1. rhombohedral Sn7S5SeTe [R3m, no. 160]: GGA-PBEsol E_f -0.43 eV/atom